Computed values

| Formula | Symmetry | System | observed | Theory | Remark | Result |
|---|---|---|---|---|---|---|
| AlB2-type B₂Zr | - | - | - | SCAN+rVV10 | - | theoretical electronic band gap 0.0 eV |
| CrB-type GeY | Cmcm, No. 63 | - | - | GGA-PBEsol | - | atomic volume 22 Å³/atom |
| CsAgZnSe2 | I-4m2 | - | - | rMS-RPBEl | - | theoretical electronic band gap 0.9 eV |
| monoclinic HfO2 | P21/c | - | thermal conductivity = 1.14 W/(m K) (monoclinic) | PET-OMAD-S (machine-learned potential) | - | lattice thermal conductivity (κxx + κyy + κzz)/3 at 300 K 11.46 W/mK; directionally averaged lattice thermal conductivity at 300 K without isotope scattering 11.51 W/mK |
| Fr2BaSrF6 | Fm-3m | -2% biaxial strain in the (111) plane | - | r2SCAN meta-GGA | doubtful: the cell may not be fully relaxed; without LO-TO splitting | highest-frequency Γ mode without LO–TO splitting 439 cm⁻¹ |
| Ti2InN | P63/mmc | - | - | PET-OMat-S (machine-learned potential) | - | atomic volume 15 Å³/atom |
| Ga₂Mg₃Rh | Immm, No. 71 | - | - | r2SCAN meta-GGA | - | lowest zone-centre optic mode frequency (negative when imaginary) 81.06 cm⁻¹ |
| InLiNbTe₄Tl | I222, No. 23 | - | - | r2SCAN meta-GGA | - | lowest zone-centre optic mode frequency (negative when imaginary) -31.52 cm⁻¹; mean high-frequency relative permittivity 10.75; mean long-wavelength refractive index 3.279 |